First-principles data

| compound | case | method | remark | result |
|---|---|---|---|---|
| near-interface V_O–F defect in the m-HfO2(001)/a-SiO2 stack | 0.6 Å into the amorphous SiO2 from interface 1 | HSE | one site in one model; not checked against measurements | binding energy Eb referenced to an isolated F atom, positive for a bound state, with the defect charge unchanged at +1 6.70 eV; binding energy Eb referenced to an isolated F atom, positive for a bound state, with the defect charge unchanged at 0 4.71 eV; binding energy (positive if bound) relative to a free F atom (Fermi level at the VBM of monoclinic HfO2) 1.83 eV; binding energy (positive if bound) relative to a free F atom (Fermi level at mid-gap of monoclinic HfO2) 4.67 eV |
| missing O atom with F added, near the boundary of amorphous SiO2 on amorphous InGaZnO4 | 5.6 Å into the amorphous SiO2 from interface 1 | HISS | one site in one model; a lower state of another sort isn't counted; not checked against measurements | binding energy Eb referenced to an isolated F atom, positive for a bound state, for the Fermi level at the valence band maximum of amorphous InGaZnO4 3.11 eV; binding energy with respect to atomic F (positive = exothermic binding) at EF = EV + Eg/2 of amorphous InGaZnO4 4.89 eV; Eb(F) at EF = EC of a-InGaZnO4 (vs. free F atom, Eb > 0 means bound) 6.67 eV |